RbV3O8 (space group P21/m) / r2SCAN+rVV10 / cell volume per atom 13.3 A^3/atom
HgGeN2 (space group Pna21) / a search for other structures (r2SCAN, from learned potentials' guesses) / energy difference E(lowest other structure found) − E(crystal) -162 meV per atom
Ni2AlGe3 (space group P-4m2) / GGA-PBEsol / cell volume per atom 14.8 A^3/atom
AlGeP (space group P3m1), (11-20) facet / r²SCAN / IP 5.21 eV
MnNi4 (space group I4/m) / r²SCAN / hyperbolic window width ΔE 0.00 eV / CIELAB chroma C*_ab 4 / L* colour parameter 84 / CIELAB a* 0.00 / CIE 1976 colour parameter b* 4 / lowest plasma energy E_p over electric-field directions 5.53 eV
Ba2AgTeO6 (space group I4/m) / r²SCAN / formation energy -1.88 eV/atom
Zr3Hg (space group Pm-3n) / the Boltzmann equation for a metal (on r2SCAN's electron-phonon coupling, with PBEsol's spin-orbit correction) / electron mean free path at 300 K 6.8 nm / phonon-limited electrical resistivity at 300 K 30.99 μΩ-cm / r2SCAN square-wire resistivity ρ (w = 8 nm, T = 300 K, any SOC correction included) 52.5 μΩ-cm / electron transport relaxation time τ_tr at 300 K (Drude model, r2SCAN, incl. any SOC correction) 13.5 fs / maximum-to-minimum directional resistivity ratio from r2SCAN with any spin-orbit coupling correction 1.00 / r2SCAN electron-phonon resistivity at 300 K in the lowest-resistivity direction, including any SOC correction 30.99 μΩ-cm
Sc2TeSe2 (space group Immm) / r2SCAN+rVV10 / mass per unit volume 4.70 g cm⁻³ / decomposition energy ΔE_d (compound minus competing phases) 33 meV per atom / atomisation energy per atom 5.03 eV/atom